First-principles data

Ni2Si (P-62m), C interstitial | DFT-r2SCAN | single-atom carbon binding energy in the host: -2.86 eV | V(host + one C atom) − V(host): 7.9 Å³ | change in total cell magnetisation on addition of one carbon atom: 0.00 μ_B
CaPd6Sn (Fm-3m), C interstitial | DFT-r2SCAN | single-atom carbon binding energy in the host: -0.83 eV | V(host + one C atom) − V(host): 8.0 Å³ | change in total cell magnetisation on addition of one carbon atom: 0.00 μ_B
Ni6Ge2Si (P-62m), C interstitial | DFT-r2SCAN | single-atom carbon binding energy in the host: -3.08 eV | V(host + one C atom) − V(host): 9.5 Å³ | change in total cell magnetisation on addition of one carbon atom: 0.00 μ_B